Computed values

[transition-state theory on r2SCAN+rVV10] α-cristobalite SiO2(101) with 4.9 single silanols per nm², reaction La-O-H* + Ti(OMe)4 → La-O-Ti(OMe)3* + MeOH (next cycle's ligand exchange; following O-H* + LaCp3 → O-La(C5H5)2* + CpH and then O-La(C5H5)2* + H2O → O-La(C5H5)(OH)* + CpH and then O-La(C5H5)(OH)* + H2O → O-La(OH)2* + CpH; the grafted La is bonded to two O and two OH of the surface), 1.63 nm² cell (remark: this method missed its lab check on barriers; the products lie above the transition state; the starting surface has a lower form): common logarithm of the rate coefficient in s⁻¹ for reaction from the adsorbed state at T = 100 °C = 3.1, common logarithm of the rate coefficient in s⁻¹ for reaction from the adsorbed state at T = 200 °C = 5.1, common logarithm of the rate coefficient in s⁻¹ for reaction from the adsorbed state at T = 300 °C = 6.4, common logarithm of the rate coefficient in s⁻¹ for reaction from the adsorbed state at T = 400 °C = 7.3
[transition-state theory on RPBE//r2SCAN+rVV10] β-Si3N4(0001) with 6.0 NH2 and 6.0 NH per nm², reaction N-H* + AlMeCl2 → N-AlCl2* + CH4 (first ligand exchange), 1.50 nm² cell (remark: r2SCAN+rVV10 missed its lab check on barriers): common logarithm of the rate coefficient in s⁻¹ for reaction from the adsorbed state at T = 100 °C = -5.3, common logarithm of the rate coefficient in s⁻¹ for reaction from the adsorbed state at T = 200 °C = -1.3, common logarithm of the rate coefficient in s⁻¹ for reaction from the adsorbed state at T = 300 °C = 1.3, common logarithm of the rate coefficient in s⁻¹ for reaction from the adsorbed state at T = 400 °C = 3.1
[transition-state theory on RPBE//r2SCAN+rVV10] otherwise bare Si₀.₅Ge₀.₅(001)-2×1 surface, biaxially strained by −2.0% to match the in-plane lattice of Si, reaction SiHCl* → SiCl* + H* (decomposition of an adsorbed fragment; the group's H moves to a surface Si atom that is two bonds from its site) bridging the two atoms of one dimer (Si and Si), 2.36 nm² supercell (remark: r2SCAN+rVV10 missed its lab check on barriers; one random arrangement of the alloy): lg(k/s⁻¹) at 400 °C = 5.2, lg(k/s⁻¹) at 600 °C = 7.0, lg(k/s⁻¹) at 800 °C = 8.2, lg(k/s⁻¹) at 1000 °C = 9.0
[transition-state theory on r2SCAN+rVV10] hydrogen-passivated Si(100)-2×1 surface with one H bonded to each dimer Si atom, reaction Si-H* + SiH2(NEt2)2 → Si-NEt2* + SiH3(NEt2) (ligand's swap with surface hydrogen), cell area 1.18 nm² (remark: not checked against measurements; a higher saddle may lie on the way; a lower path may exist; crowded by its periodic images): common logarithm of the rate coefficient in s⁻¹ for reaction from the adsorbed state at T = 100 °C = -4.8, common logarithm of the rate coefficient in s⁻¹ for reaction from the adsorbed state at T = 200 °C = -1.3, common logarithm of the rate coefficient in s⁻¹ for reaction from the adsorbed state at T = 300 °C = 1.0, common logarithm of the rate coefficient in s⁻¹ for reaction from the adsorbed state at T = 400 °C = 2.7
[transition-state theory on HSE06-D3(BJ)//r2SCAN+rVV10 with a ωB97M-V cluster correction] Ge(100)-(2×1) with one OH and one H per dimer, all OH on the same side of the dimer row, reaction O-H* + Ta(NMe2)5 → O-Ta(NMe2)4* + HNMe2 (first ligand exchange), 1.28 nm² supercell (remark: r2SCAN+rVV10 missed its lab check on barriers): log10 of the rate coefficient in s⁻¹ for crossing the barrier out of the adsorbed state at 100 °C = 11.1, log10 of the rate coefficient in s⁻¹ for crossing the barrier out of the adsorbed state at 200 °C = 11.4, log10 of the rate coefficient in s⁻¹ for crossing the barrier out of the adsorbed state at 300 °C = 11.6, log10 of the rate coefficient in s⁻¹ for crossing the barrier out of the adsorbed state at 400 °C = 11.7